DFT results

Task: estimate the HSE06 result for a (100) slab of MgLaIrGe2 (space group I-4m2) (12.5 Å film).
Answer: density of states within about 0.2 eV of the Fermi level 0.346 states/eV per atom